Calculated properties

## Al3MgB8 (C2/m)
DFT-PBEsol results
mass per unit volume: 3.086 g/cm3
average nearest-neighbor distance: 1.948 angstrom
lattice parameter a: 10.44 angstrom
unit cell dimension b: 6.554 angstrom
c-axis lattice parameter: 7.976 angstrom
β (conventional cell): 130.9 deg

## RuMoSi (P-62m)
DFT-PBEsol results
mass per unit volume: 9.020 g/cm3
average nearest-neighbor distance: 2.438 angstrom
lattice parameter a: 6.136 angstrom
c-axis lattice parameter: 3.813 angstrom
avg. NN distance at the Mo site (15 neighbors): 2.882 angstrom

## CSi7 (Pm)
DFT-PBE results
mass per unit volume: 2.482 g/cm3
average nearest-neighbor distance: 2.165 angstrom
lattice parameter a: 7.382 angstrom
unit cell dimension b: 3.664 angstrom
c-axis lattice parameter: 10.95 angstrom
β (conventional cell): 109.5 deg

## Ga2InN3 (P3m1)
DFT-PBEsol results
mass per unit volume: 6.454 g/cm3
average nearest-neighbor distance: 1.968 angstrom
lattice parameter a: 3.290 angstrom
c-axis lattice parameter: 8.130 angstrom
avg. NN distance at the N site (4 neighbors): 2.023 angstrom

## Cs2La2Sb2O (Imm2)
DFT-PBE results
mass per unit volume: 5.300 g/cm3
average nearest-neighbor distance: 2.891 angstrom
lattice parameter a: 5.024 angstrom
unit cell dimension b: 5.465 angstrom
c-axis lattice parameter: 18.33 angstrom
first-shell ⟨d⟩ at the Cs site: 3.761 angstrom

## WMoS4 (P-6m2)
rev-vdW-DF2 results
mass per unit volume: 6.295 g/cm3
average nearest-neighbor distance: 2.413 angstrom
lattice parameter a: 3.170 angstrom
c-axis lattice parameter: 12.37 angstrom
avg. NN distance at the S site (3 neighbors): 2.413 angstrom

## BiTiO3 (Pm-3m)
DFT-PBEsol results
mass per unit volume: 8.392 g/cm3
average nearest-neighbor distance: 2.123 angstrom
lattice parameter a: 3.922 angstrom
avg. NN distance at the Ti site (6 neighbors): 1.961 angstrom

## PbHgMn2 (P4/mmm)
DFT-PBE results
remark: not the ground state
mass per unit volume: 10.64 g/cm3
average nearest-neighbor distance: 2.921 angstrom
lattice parameter a: 3.467 angstrom
c-axis lattice parameter: 6.723 angstrom
avg. NN distance at the Pb site (10 neighbors): 3.143 angstrom